A sheet of WMoSe4 (Pmma) (2 layers) was studied in DFT (PBE), where its ionization potential equals 5.03 eV.